compound & method & work of separation [J/m2] & shortest nearest-neighbor distance across the interface [Å] & V$_{CPD}$ [eV] \\
\hline
bcc W(110) on hcp Er(0001) & r²SCAN+rVV10 & 3.74 & 2.84 & 1.64 \\